Simulation summary

* γ′-trinickel aluminide (Pm-3m, no. 221), (3 1 1) slab, film thickness 6.4 Å: DFT (PBEsol) DOS near E$_{F}$ (about ±0.2 eV) 1.067 states/eV per atom, spin polarization near the Fermi level -38.71 %, largest atomic spin magnetic moment 0.356 Bohr magnetons
* hexagonal ScMnPb (P-62m, no. 189): PBEsol+DMFT highest long-lived on-site d-electron moment in the paramagnetic (PM) phase 3.193 Bohr magnetons, largest instantaneous d-shell magnetic moment 3.414 Bohr magnetons